Computed values

With RPBE//rev-vdW-DF2, we obtain for the surface reaction H2(ad) → 2 H(ad) on Mo(110) with coadsorbed CO (7.1 nm⁻²) (1.12 nm² cell) (remark: not checked against measurements) a reaction energy (each species adsorbed separately) of -0.78 eV.
Calculations on Nb5Sb4 (space group I4/m) (r2SCAN structure) with HSE06 + Boltzmann transport with a constant relaxation time (remark: the same calculation in r2SCAN missed its lab check on Hall coefficients for a constant mean free path) yield an ordinary weak-field Hall coefficient at 295 K (negative if electron-like) (field along a) of -1.38 ×10⁻¹⁰ m³/C, an ordinary weak-field Hall coefficient at 295 K (negative if electron-like) (field along c) of -16.3 ×10⁻¹⁰ m³/C and an ordinary weak-field Hall coefficient at 295 K (negative if electron-like) (averaged over directions) of -6.36 ×10⁻¹⁰ m³/C.
Calculations on W_1 on clean TaC(100) (unreacted with the surface) with RPBE (remark: the same calculation in r2SCAN+rVV10 missed its lab check) yield a binding energy against the free atom (positive if bound) of 3.87 eV.
With HSE06 ΔSCF on r2SCAN geometries, we obtain for a Cl substitutional on C adjacent to a N substitutional on C in 4H-silicon carbide (4H polytype, charge +2, on the C site with 4 Si at 1.88 to 1.90 Å, atom: Cl with 4 Si at 2.21 to 2.67 Å and 1 N at 2.74 Å, part of the defect) (remark: such values missed their lab check, which had only other elements) a core-level Cl 2p binding-energy shift (relative to Cl on C's site at charge +3) of -0.74 eV.
With LAK on r2SCAN geometries, we obtain for an In atom (bonded to 6 O; 2.56 Å from the defect) at interstitial H (charge +1; as a hydroxyl; nearest metals In at 2.3 Å, Zn at 2.5 Å, In at 2.6 Å, Zn at 3.0 Å and In at 3.1 Å) in amorphous In-Ga-Zn oxide (In:Ga:Zn = 2:1:3) (remark: such values missed their lab check, which had only other elements; a learned potential made the glass) a quadrupole coupling C_Q of ¹¹⁵In of -78 MHz.
Calculations on Na_i diffusion in cubic scandia (space group Ia-3) (path: the lowest for long-range travel, charge +1) with HSE06 (remark: not checked against measurements) yield a lowest principal value of the saddle's elastic dipole less the ground state's orientation average (positive if it expands the crystal) of -2.2 eV, a middle principal value of the saddle's elastic dipole less the ground state's orientation average (positive if it expands the crystal) of 7.6 eV and a highest principal value of the saddle's elastic dipole less the ground state's orientation average (positive if it expands the crystal) of 12.4 eV.
Calculations on N on O's site next to S on O's site in α-quartz SiO2 (space group P3221) (charge +1) with r²SCAN (remark: such values missed their lab check) yield an initial-state O 1s binding-energy shift from the perfect crystal (one atom 3.6 Å from the defect's centre) of 0.62 eV, an initial-state O 1s binding-energy shift from the perfect crystal (one atom 3.9 Å from the defect's centre, the lower in value of 2 sorts there) of 1.10 eV, an initial-state O 1s binding-energy shift from the perfect crystal (one atom 3.9 Å from the defect's centre, the higher in value of 2 sorts there) of 1.29 eV, an initial-state O 1s binding-energy shift from the perfect crystal (one atom 4.1 Å from the defect's centre) of 1.32 eV and an initial-state O 1s binding-energy shift from the perfect crystal (one atom 4.5 Å from the defect's centre) of 1.37 eV.
With PBEsol, we obtain for rock-salt GaN co-doped with 12.5 at.% Mg and 12.5 at.% Hf (cation basis) (stress-free, one quasi-random Ga36Mg6Hf6N48 cell) (remark: not checked against measurements) a lattice constant a of 4.288 Å.
Calculations on Mg on Hf's site next to a vacancy of O in monoclinic HfO2 (space group P21/c) (in its lowest form at each charge) with r²SCAN (remark: not checked against measurements) yield a relaxation volume (charge -2, Fermi level at the valence band top) of 0.9 Å³, a relaxation volume (charge -2, Fermi level at the conduction band bottom) of -0.8 Å³, a slope of the formation energy with tensile biaxial strain in the (001) plane (charge -2, Fermi level at the valence band top) of -56 meV/% and a slope of the formation energy with tensile strain under uniaxial stress along [100] (charge -2, Fermi level at the valence band top) of -87 meV/%.
Calculations on SiF2CH3* decomposition to CH3* + SiF2* on an Si-terminated IrSi(011) slab with axes labelled so that b < a < c with rev-vdW-DF2 (remark: this method missed its lab check) yield an activation barrier from the adsorbed reactant of 0.66 eV.
Calculations on gaseous CoCp2 (name: bis(cyclopentadienyl)cobalt) with B2GP-PLYP-D3(BJ)//ωB97X-D3(BJ) (remark: not checked against measurements; a ground state's spin is unsure) yield a vertical electron affinity of 0.51 eV and an adiabatic electron affinity of 0.86 eV.
Calculations on the reaction HfCp(OMe)3 → C8H13HfO3* + H* (by C-H scission; HfCp(OMe)3 = (cyclopentadienyl)trimethoxohafnium) at a full inhibitor layer of aniline (bound by aniline → C6H6N* + ½ H2; 2.0 per nm²) on W(110) (clean surface) (1.48 nm² cell, gas at 10 Pa) with transition-state theory on r2SCAN+rVV10 (remark: not checked against measurements; with estimated vibrations) yield a Arrhenius activation energy of the reaction from the adsorbed state (250 °C) of 0.33 eV, a log10 of the prefactor of the reaction from the adsorbed state in s⁻¹ (250 °C) of 7.1, a log10 of the rate constant of the reaction from the adsorbed state in s⁻¹ (250 °C) of 3.9, a log10 of the reverse rate constant in s⁻¹ (250 °C) of 5.6 and a log10 of the reaction probability per collision (250 °C) of -4.7.
Calculations on the gas-phase ion-pair formation e⁻ + In(OMe)3 → In(OMe)2⁻ + OCH3⁺ (rearranged) + e⁻ with CCSD(T)//ωB97X-D3(BJ) (remark: not checked against measurements) yield a thermochemical threshold energy at 0 K of 7.48 eV.
Calculations on a C atom (in C6H18HfN3; bonded to 3 H and N; C-N 1.47 Å; one of 5 alike) of the adsorbed product of the step Hf(NMe2)4 → Hf(NMe2)3* + NMe2* on bare Ir(111) slab (coverage 0.98 per nm²) with PBEsol ΔSCF on r2SCAN+rVV10 geometries (remark: its lab check passed, but had no case like this; the product may have lower forms) yield a core-level C 1s binding energy (from the Fermi level, calibrated to one measured line) of 285.22 eV.
With ωB97X-D3(BJ), we obtain for gaseous RuF5 (name: ruthenium pentafluoride) a Hirshfeld charge on the Ru atom of 1.02 e, a least positive Hirshfeld charge on one F atom of -0.22 e, a most positive Hirshfeld charge on one F atom of -0.13 e, a Hirshfeld spin population on the Ru atom of 2.09, a lowest Hirshfeld spin population on one F atom of 0.14 and a highest Hirshfeld spin population on one F atom of 0.19.
Calculations on an O atom (bonded to 1 Ga and 3 Zn; 3.24 Å from the defect) at an O vacancy holding two H (charge +2; as one H on metal and a hydroxyl; the missing O was bonded to 3 In and 1 Zn; nearest metals In at 2.0 Å, In at 2.3 Å, In at 2.4 Å, Zn at 2.4 Å and Zn at 3.0 Å) in InGaZnO4 (amorphous) with LAK on r2SCAN geometries (remark: such values missed their lab check; a learned potential made the glass) yield a quadrupole coupling C_Q of ¹⁷O of -2.24 MHz.
With PBE0-D3(BJ)//ωB97X-D3(BJ), we obtain for the gas-phase dissociative ionization e⁻ + SiH2Ph → SiHPh⁺ + H + 2 e⁻ (remark: not checked against measurements) a thermochemical threshold energy at 0 K of 10.56 eV.
Calculations on the reaction MoOCl4 → MoCl4* + O* on Ru(0001) with a (2×2) overlayer of 0.25 ML O in hcp hollow sites (1.01 nm² cell, gas at 10 Pa) with transition-state theory on optB88-vdW//r2SCAN+rVV10 (remark: r2SCAN+rVV10 missed its lab check on sticking probabilities; a higher saddle may lie on the way; the product can fall back, so it assumes a further step that takes 1 s; with estimated vibrations) yield a log10 of the net rate per site in s⁻¹, ignoring competing reactions (150 °C) of -3.4, a log10 of the net rate per site in s⁻¹, ignoring competing reactions (250 °C) of -2.6, a log10 of the net rate per site in s⁻¹, ignoring competing reactions (350 °C) of -2.0 and a log10 of the net rate per site in s⁻¹, ignoring competing reactions (450 °C) of -1.7.
With PBEsol + Boltzmann transport with a constant mean free path, we obtain for BaCuP (space group P63/mmc) (r2SCAN structure) (remark: the same calculation in r2SCAN missed its lab check; the mean Hall coefficient's sign depends on the scattering that is assumed; so anisotropic that a polycrystal's value can lie far from the mean) an ordinary weak-field Hall coefficient at 295 K (negative if electron-like) (field along a) of -25.6 ×10⁻¹⁰ m³/C, an ordinary weak-field Hall coefficient at 295 K (negative if electron-like) (field along c) of 17.2 ×10⁻¹⁰ m³/C and an ordinary weak-field Hall coefficient at 295 K (negative if electron-like) (averaged over directions) of -11.3 ×10⁻¹⁰ m³/C.
Calculations on a Ga atom (bonded to 4 O at 1.86 to 1.91 Å) in amorphous phase of In-Ga-Zn-O with 3:1:1 cation stoichiometry (defect-free, quenched sample 1) with r2SCAN with semicore states (remark: such values missed their lab check; a learned potential made the glass; the sign means little, as η is near 1) yield a quadrupole coupling C_Q of ⁷¹Ga of -9.7 MHz.
Calculations on a Fe substitutional on Ga in wurtzite gallium nitride (neutral, 5 unpaired electrons, 1e20 defects/cm³, averaged over directions) with r2SCAN + T-matrix and Boltzmann transport (remark: this method missed its lab check; leaves out scattering by the defect's spin or reorientation) yield a reduction of the lattice thermal conductivity at 300 K of 9.7 % and an added thermal resistivity at 300 K of 0.45 m K/kW.
Calculations on B–O scission in [B(OH)3-OH]⁻(aq) by HF(aq) (3 further explicit waters, etchant at 1 mol/L, dissociative path) with DLPNO-CCSD(T)/CBS//B3LYP-D4 plus ωB97M-V/SMD solvation (remark: this method missed its lab check) yield a Gibbs energy of the reactant complex relative to the separated reactants (25 °C) of 6.1 kJ/mol, a Gibbs energy of the first transition state relative to the separated reactants (B-O breaks, 25 °C) of 12.6 kJ/mol, a Gibbs energy of the intermediate relative to the separated reactants (with the bond broken and nothing in its place, 25 °C) of -24.9 kJ/mol, a Gibbs energy of the second transition state relative to the separated reactants (B-F forms, 25 °C) of 2.1 kJ/mol and a Gibbs energy of the product complex relative to the separated reactants (25 °C) of -26.8 kJ/mol.
Calculations on an N atom (bonded to 2 Si at 1.62 to 1.65 Å with an angle of 140°; 3.2 Å from the defect's centre; 2.5 Å into the amorphous Si3N4 from the interface) at a Si dangling bond (backed by two N and one O) (charge -1; 0.2 Å into the amorphous Si3N4 from the interface) in a stack of SiO2/Si3N4 with HSE06 (remark: one small model of the interface) yield an intrinsic-atomic-orbital (IAO) charge of N (ground state) of -1.17 e.
Calculations on an O atom (neighbours Ga at 1.84 Å (which has 4 O), Zn at 1.92 Å (4 O), In at 2.17 Å (6 O), In at 2.59 Å (5 O); 2.63 Å from the defect) at an O vacancy (charge 0; the missing O was bonded to 2 In and 1 Ga; nearest metals In at 1.6 Å, In at 1.8 Å, In at 2.7 Å, Ga at 2.8 Å and Ga at 3.4 Å) in amorphous phase of In-Ga-Zn-O with 2:1:1 cation stoichiometry (1 eV broadening, energy scale calibrated to ZnO's measured peak) with LAK with a full core hole on r2SCAN geometries (remark: such values missed their lab check; a learned potential made the glass) yield an onset of the O K-edge absorption (where the cross-section reaches 0.25 Mb) of 531.66 eV, a centroid of the O K-edge absorption (over 528 to 548 eV) of 538.59 eV, a peak energy of the O K-edge absorption (1st of 3 peaks) of 533.5 eV, a peak energy of the O K-edge absorption (2nd of 3 peaks) of 535.8 eV and a peak energy of the O K-edge absorption (3rd of 3 peaks) of 543.4 eV.